DFT-PBE run on molybdenum(IV) telluride, antimony-for-tellurium substitution (Sb_Te) in a sheet, 12.5% Sb doping (remark: doubtful) finished: vacuum work function = 4.93 eV
DFT-PBE run on NaLiSbNbO6 (space group No. 146), molybdenum-for-antimony substitution (Mo_Sb), 1 in every 4 substituted (remark: doubtful) finished: ΔE_sub = -1.82 eV
DFT (LDA) run on ordered InTe0.5Se0.5 (space group No. 160) (remark: doubtful) finished: single-crystal elastic constant C44 = 10.92 GPa, VRH Poisson's ratio = 0.267
MACE-MPA-0 (machine-learned potential) run on MgCr2Se4 (space group Fd-3m) finished: mean atomic volume = 22.4 Å3/atom
LAK run on NaSnSb (space group No. 186), selenium-for-antimony substitution (Se_Sb), 1 in every 8 substituted (remark: doubtful: it includes the strain energy of another functional's geometry) finished: ΔE_sub = -0.38 eV
DFT (LDA) run on Mg3Al2Cd2 (space group No. 8) finished: mean Al–neighbor distance (12 nearest neighbors) = 3.004 angstrom, mean Cd–neighbor distance (12 nearest neighbors) = 3.010 angstrom
DFT-PBE run on ScYAlN3(11-20) surface (space group No. 156), 7.9 Å thick film finished: electron affinity χ = 2.39 eV
DFT-PBEsol run on ordered Ge0.75Si0.25O2 (space group No. 10), indium-for-silicon substitution (In_Si), 1 in every 4 substituted (remark: doubtful) finished: total spin moment per cell = 0.284 Bohr magnetons, largest local magnetic moment (spin contribution) = 0.026 Bohr magnetons
DFT-PBEsol run on strontiofluorite (strontium difluoride), (1 1 1) surface, 13.2 Å thick film finished: electron affinity χ = 1.25 eV
DFT-PBEsol run on Ba6SiGeO10 (space group No. 121) (remark: doubtful) finished: directional harmonic mean hole mass ⟨1/mh*⟩⁻¹ = 1.135 m_e
PET-MAD-S 1.6 (machine-learned potential) run on orthorhombic platinum monosilicide(0 1 0) surface, 9.0 Å thick film finished: γ_surf = 1.60 J m⁻²
RPBE run on 3R-moly disulfide, nanosheet, 1-layer slab finished: electron affinity χ = 4.05 eV; vs observed: MoS2 (P63/mmc): electron affinity 4 eV